Q: What does hybrid DFT (HSE06) give for hexagonal tantalum niobium tin selenide (Ta2NbSn3Se6) [P-62m, hexagonal]?
A: The atomic volume is 23.4 A^3/atom.